Computed values

When SrPd12B6 [R-3m] is calculated with r²SCAN, the ħω_p (intraband, unscreened) is 3.46 eV, the −ε$_{1}$/ε$_{2}$ at 633 nm is 0.19, the solar absorptance at zero transmittance is 41 %, the T$_{lum}$ (film thickness 10 nm) is 28 %, the bandwidth of hyperbolic dispersion is 0.00 eV and the absorptive part ε$_{2}$ of the interband dielectric function averaged from 800 to 2500 nm is 38.
We ran r²SCAN on Zr$_{3}$Nb$_{2}$Ge$_{3}$ [P6$_{3}$/mcm] and found that its ħω_p (intraband, unscreened) is 2.71 eV, its lowest unscreened intraband plasma energy over electric-field directions is 2.01 eV, its ħω of the lowest plasmon is 18.70 eV, its solar absorptance at zero transmittance is 46 %, its T$_{lum}$ (film thickness 10 nm) is 21 % and its bandwidth of hyperbolic dispersion is 0.00 eV.